crystal, system, theory, remark, result
adsorbate-free Ni(111), "surface Ni atom (bonded to 9 Ni, and to Cl of the adsorbate; level with the adsorbate-free surface's top heavy atom; one of 3 alike) beside the adsorbed product of the step MoO2Cl2 → MoO2Cl* + Cl*, surface coverage 1.20 nm⁻²", PBEsol ΔSCF on r²SCAN+rVV10 geometries, "its lab check passed, but had no case like this; the product may have lower forms; about the mean of a spin-split line", Ni 2p3/2 CLS relative to the substrate component -0.24 eV
"bare, unpassivated NiSi(010) (space group No. 62, Pnma setting, b shortest)", "surface Ni atom (bonded to H and 4 Si, and to Si of the adsorbate; 0.2 Å above the adsorbate-free surface's top heavy atom) beside intact adsorbed SiH2(NEt2)2, surface coverage 0.44 nm⁻²", PBEsol ΔSCF on r²SCAN+rVV10 geometries, "its lab check passed, but had no case like this; the thin slab distorts; the surface is metastable, as it has a lower form", Ni 2p3/2 CLS relative to the substrate component 0.00 eV
α-cristobalite SiO2(101) with 4.9 single silanols per nm², "Ni atom (in HNiS; bonded to S, and to 2 O of the surface) of the adsorbed product of the step O-Ni(C5H5)* + H2S → O-Ni(SH)* + CpH (earlier: NiCp2 binds at O-H and loses Cp as CpH), coverage 0.61 per nm²", HSE06 ΔSCF on r²SCAN+rVV10 geometries, "not checked against measurements; the product may have lower forms; less sure, as electrons probably drifted into a level that the hole pulls down; about the mean of a spin-split line; functionals disagree widely; less sure for a transition metal in a compound", Ni 2p3/2 binding energy shift relative to Ni bonded to 4 C in gas-phase Ni(CO)4 0.40 eV